2H-AlN, V_N-H_i associate, lowest-energy configuration for each charge state
functional: DFT-r2SCAN
remark: not checked against measurements
lowest principal value of the elastic dipole (positive if it expands the crystal) (charge 0): 1.0 eV
middle principal value of the elastic dipole (positive if it expands the crystal) (charge 0): 2.4 eV
highest principal value of the elastic dipole (positive if it expands the crystal) (charge 0): 3.1 eV

body-centered cubic Nb, F_i, most stable configuration on the diffusion path
functional: DFT-PBEsol
remark: this method missed its lab check
lowest principal value of the elastic dipole (positive if it expands the crystal): 10.1 eV
middle principal value of the elastic dipole (positive if it expands the crystal): 10.1 eV
highest principal value of the elastic dipole (positive if it expands the crystal): 17.0 eV

4H-SiC, Cu_Si, lowest-energy configuration for each charge state
functional: DD-r2SCAN
remark: not checked against measurements
lowest principal value of the elastic dipole (positive if it expands the crystal) (charge 0): 4.8 eV
middle principal value of the elastic dipole (positive if it expands the crystal) (charge 0): 4.8 eV
highest principal value of the elastic dipole (positive if it expands the crystal) (charge 0): 5.0 eV

o-HfO2 (Pca21), F_O-F_O associate, lowest-energy configuration for each charge state
functional: DFT-HSE06
remark: the pair may not be bound; not checked against measurements
lowest principal value of the elastic dipole (positive if it expands the crystal) (charge +2, Fermi level at the valence band top): -3.3 eV
middle principal value of the elastic dipole (positive if it expands the crystal) (charge +2, Fermi level at the valence band top): 1.9 eV
highest principal value of the elastic dipole (positive if it expands the crystal) (charge +2, Fermi level at the valence band top): 7.9 eV

alpha-Al2O3 (R-3c), F_O-F_O associate, lowest-energy configuration for each charge state
functional: DFT-HSE06
remark: not checked against measurements
lowest principal value of the elastic dipole (positive if it expands the crystal) (charge -2, Fermi level at the valence band top): 7.1 eV
middle principal value of the elastic dipole (positive if it expands the crystal) (charge -2, Fermi level at the valence band top): 26.1 eV
highest principal value of the elastic dipole (positive if it expands the crystal) (charge -2, Fermi level at the valence band top): 40.6 eV

bixbyite In2O3 (Ia-3), interstitial O, in its lowest form at each charge
functional: DD-r2SCAN
remark: the supercell may bias an open shell's anisotropy; not checked against measurements
lowest principal value of the elastic dipole (positive if it expands the crystal) (charge +1, Fermi level at the valence band top): 7.7 eV
middle principal value of the elastic dipole (positive if it expands the crystal) (charge +1, Fermi level at the valence band top): 9.3 eV
highest principal value of the elastic dipole (positive if it expands the crystal) (charge +1, Fermi level at the valence band top): 15.2 eV

zincblende SiGe, vanadium interstitial, ordered alloy, lowest-energy configuration for each charge state
functional: DFT-r2SCAN
remark: the spin is unsure; not checked against measurements
lowest principal value of the elastic dipole (positive if it expands the crystal) (charge 0): 1.5 eV
middle principal value of the elastic dipole (positive if it expands the crystal) (charge 0): 1.5 eV
highest principal value of the elastic dipole (positive if it expands the crystal) (charge 0): 3.3 eV

hexagonal La2O3 (P-3m1), Mn_La, lowest-energy configuration for each charge state
functional: DD-r2SCAN
remark: the supercell may bias an open shell's anisotropy; not checked against measurements
lowest principal value of the elastic dipole (positive if it expands the crystal) (charge +2, Fermi level at the valence band top): -5.6 eV
middle principal value of the elastic dipole (positive if it expands the crystal) (charge +2, Fermi level at the valence band top): -5.5 eV
highest principal value of the elastic dipole (positive if it expands the crystal) (charge +2, Fermi level at the valence band top): 7.4 eV

hafnon (HfSiO4), Ge_Hf, lowest-energy configuration for each charge state
functional: DFT-HSE06
remark: not checked against measurements
lowest principal value of the elastic dipole (positive if it expands the crystal) (charge 0): -17.3 eV
middle principal value of the elastic dipole (positive if it expands the crystal) (charge 0): -14.1 eV
highest principal value of the elastic dipole (positive if it expands the crystal) (charge 0): -0.5 eV

wurtzite GaN (P63mc), Ge_Ga-O_N associate, lowest-energy configuration for each charge state
functional: DFT-HSE06
remark: the pair may not be bound; not checked against measurements
lowest principal value of the elastic dipole (positive if it expands the crystal) (charge +2, Fermi level at the valence band top): -2.0 eV
middle principal value of the elastic dipole (positive if it expands the crystal) (charge +2, Fermi level at the valence band top): 3.4 eV
highest principal value of the elastic dipole (positive if it expands the crystal) (charge +2, Fermi level at the valence band top): 3.4 eV

β-Si3N4 (P63/m), Pd_Si, lowest-energy configuration for each charge state
functional: DFT-HSE06
remark: the spin is unsure; the supercell may bias an open shell's anisotropy; not checked against measurements
lowest principal value of the elastic dipole (positive if it expands the crystal) (charge -1, Fermi level at the valence band top): 14.1 eV
middle principal value of the elastic dipole (positive if it expands the crystal) (charge -1, Fermi level at the valence band top): 21.1 eV
highest principal value of the elastic dipole (positive if it expands the crystal) (charge -1, Fermi level at the valence band top): 21.4 eV

monoclinic ZrO2 (P21/c), Au_Zr, lowest-energy configuration for each charge state
functional: DFT-r2SCAN
remark: not checked against measurements
lowest principal value of the elastic dipole (positive if it expands the crystal) (charge -1, Fermi level at the valence band top): 0.4 eV
middle principal value of the elastic dipole (positive if it expands the crystal) (charge -1, Fermi level at the valence band top): 5.2 eV
highest principal value of the elastic dipole (positive if it expands the crystal) (charge -1, Fermi level at the valence band top): 11.0 eV

zircon-type ZrSiO4, H_i, lowest-energy configuration for each charge state
functional: DD-r2SCAN
remark: not checked against measurements
lowest principal value of the elastic dipole (positive if it expands the crystal) (charge +1, Fermi level at the valence band top): -0.3 eV
middle principal value of the elastic dipole (positive if it expands the crystal) (charge +1, Fermi level at the valence band top): 2.3 eV
highest principal value of the elastic dipole (positive if it expands the crystal) (charge +1, Fermi level at the valence band top): 6.1 eV

diamond-cubic Ge (Fd-3m), B_Ge-F_i associate, lowest-energy configuration for each charge state
functional: DFT-r2SCAN
remark: the pair may not be bound
lowest principal value of the elastic dipole (positive if it expands the crystal) (charge -2, Fermi level at the valence band top): -6.6 eV
middle principal value of the elastic dipole (positive if it expands the crystal) (charge -2, Fermi level at the valence band top): -6.2 eV
highest principal value of the elastic dipole (positive if it expands the crystal) (charge -2, Fermi level at the valence band top): -5.6 eV

theta-CuAl2 (I4/mcm), Sc_Cu
functional: RPBE
remark: not checked against measurements
lowest principal value of the elastic dipole (positive if it expands the crystal): 2.7 eV
middle principal value of the elastic dipole (positive if it expands the crystal): 11.2 eV
highest principal value of the elastic dipole (positive if it expands the crystal): 18.2 eV

diamond cubic Si, As_Si-C_i associate, lowest-energy configuration for each charge state
functional: DFT-r2SCAN
lowest principal value of the elastic dipole (positive if it expands the crystal) (charge 0): -3.7 eV
middle principal value of the elastic dipole (positive if it expands the crystal) (charge 0): 4.0 eV
highest principal value of the elastic dipole (positive if it expands the crystal) (charge 0): 15.7 eV

HfZrO4 (Pc), interstitial In, an ordered alloy, in the lowest form on its migration path
functional: DFT-HSE06
remark: a rival form or path lies close; not checked against measurements
lowest principal value of the elastic dipole (positive if it expands the crystal) (charge +1, Fermi level at the valence band top): 20.2 eV
middle principal value of the elastic dipole (positive if it expands the crystal) (charge +1, Fermi level at the valence band top): 28.7 eV
highest principal value of the elastic dipole (positive if it expands the crystal) (charge +1, Fermi level at the valence band top): 33.8 eV

rutile GeO2 (P42/mnm), As on Ge's site next to F on O's site, in its lowest form at each charge
functional: DD-r2SCAN
remark: not checked against measurements
lowest principal value of the elastic dipole (positive if it expands the crystal) (charge 0): 15.7 eV
middle principal value of the elastic dipole (positive if it expands the crystal) (charge 0): 16.6 eV
highest principal value of the elastic dipole (positive if it expands the crystal) (charge 0): 23.0 eV

Mo (Im-3m), Ag_Mo-V_Mo associate, most stable configuration on the diffusion path
functional: RPBE
remark: the same calculation in PBEsol missed its lab check
lowest principal value of the elastic dipole (positive if it expands the crystal): -9.5 eV
middle principal value of the elastic dipole (positive if it expands the crystal): -5.3 eV
highest principal value of the elastic dipole (positive if it expands the crystal): -5.3 eV

wurtzite ZnO (P63mc), interstitial In, in the lowest form on its migration path
functional: DFT-r2SCAN
remark: depends on the cell's size; not checked against measurements
lowest principal value of the elastic dipole (positive if it expands the crystal) (charge +3, Fermi level at the valence band top): 21.2 eV
middle principal value of the elastic dipole (positive if it expands the crystal) (charge +3, Fermi level at the valence band top): 25.7 eV
highest principal value of the elastic dipole (positive if it expands the crystal) (charge +3, Fermi level at the valence band top): 27.6 eV

beta-Ga2O3, Co_Ga, lowest-energy configuration for each charge state
functional: DFT-r2SCAN
remark: the supercell may bias an open shell's anisotropy; not checked against measurements
lowest principal value of the elastic dipole (positive if it expands the crystal) (charge +1, Fermi level at the valence band top): -6.1 eV
middle principal value of the elastic dipole (positive if it expands the crystal) (charge +1, Fermi level at the valence band top): -5.0 eV
highest principal value of the elastic dipole (positive if it expands the crystal) (charge +1, Fermi level at the valence band top): -4.7 eV

InGaZnO4 (P2/m), W_In-V_In associate, ordered cations, ground-state configuration in each charge state
functional: DFT-HSE06
remark: the supercell may bias an open shell's anisotropy; not checked against measurements
lowest principal value of the elastic dipole (positive if it expands the crystal) (charge -1, Fermi level at the valence band top): -5.6 eV
middle principal value of the elastic dipole (positive if it expands the crystal) (charge -1, Fermi level at the valence band top): -4.7 eV
highest principal value of the elastic dipole (positive if it expands the crystal) (charge -1, Fermi level at the valence band top): 0.7 eV

quartz (SiO2) (P3221), Cu_Si, lowest-energy configuration for each charge state
functional: DD-r2SCAN
remark: the supercell may bias an open shell's anisotropy; not checked against measurements
lowest principal value of the elastic dipole (positive if it expands the crystal) (charge -1, Fermi level at the valence band top): 0.1 eV
middle principal value of the elastic dipole (positive if it expands the crystal) (charge -1, Fermi level at the valence band top): 0.8 eV
highest principal value of the elastic dipole (positive if it expands the crystal) (charge -1, Fermi level at the valence band top): 4.3 eV

periclase (MgO), B_Mg-V_O associate, lowest-energy configuration for each charge state
functional: DFT-r2SCAN
remark: the supercell may bias an open shell's anisotropy; not checked against measurements
lowest principal value of the elastic dipole (positive if it expands the crystal) (charge +2, Fermi level at the valence band top): 2.9 eV
middle principal value of the elastic dipole (positive if it expands the crystal) (charge +2, Fermi level at the valence band top): 5.1 eV
highest principal value of the elastic dipole (positive if it expands the crystal) (charge +2, Fermi level at the valence band top): 10.6 eV